crystal, system, functional, VBM depth below vacuum [eV]
NiBr₂, free-standing 2D crystal, PBEsol, 5.74